CsTmZnSe3 [Cmcm], Ni on Zn's site, in the growth that favours it most by r2SCAN+rVV10 with HSE06 band edges -> defect formation energy ΔH_D,q (q = +1, E_F = E_V) -0.07 eV, defect formation energy ΔH_D,q (q = 0, E_F = E_V) 0.19 eV, defect formation energy ΔH_D,q (q = -1, E_F = E_V) 1.70 eV, defect formation energy ΔH_D,q (q = -2, E_F = E_V) 4.27 eV
tetragonal TiPdO4 [I4_1md, #109], Ta dopant on a Ti site, μ_i fixed by the host's decomposition phases by r2SCAN with HSE06 band edges (remark: further charges may be stable) -> defect formation energy ΔH_D,q (q = +1, E_F = E_V) -1.35 eV
cubic GeSe2O6 [Pa-3, #205], Al dopant on a Ge site by r2SCAN with HSE06 band edges -> zero-phonon line for electron capture in charge state 0 3.79 eV, Franck–Condon relaxation energy on electron trapping by the 0 charge state 1.10 eV, ⟨ħω⟩ (e⁻ capture, initial q = 0) 65 meV, lower bound on the Huang–Rhys factor S for electron capture in charge state 0 17.0, classical barrier for nonradiative electron capture in the 0 charge state 1.63 eV, luminescence band maximum for radiative capture of an electron by the defect with charge 0 2.68 eV
alpha-vanadia [Pmmn, #59], F dopant on an O site, 4e site, x = 0.25, y = 0.1, z = 0.49, in the growth limit that most favours the defect by r2SCAN+rVV10 with HSE06 band edges -> midgap formation energy -0.40 eV